Calculated properties

With PBEsol on r2SCAN geometries, we obtain for [010](001) slip in Ni2 Si1 (Pnma, #62) (slip between adjacent atomic layers 0.61 Å apart, cell setting with b < a < c) (remark: not checked against measurements) an unstable SFE with out-of-plane relaxation only of 1814 mJ/m².

Calculations on 1/6[11-2](111) slip in Ag (Fm-3m, #225) (compressed by 3% perpendicular to the plane, with the work term for that constant stress included) with r²SCAN (remark: not checked against measurements) yield an unstable SFE with out-of-plane relaxation only of 143 mJ/m², a position of the unstable stacking fault as a fraction of the slip vector (normal relaxation only) of 0.52, a maximum restoring stress, relaxation along the plane normal only of 2.60 GPa and a generalised stacking fault energy at complete slip, with relaxation restricted to the normal direction of 27.8 mJ/m².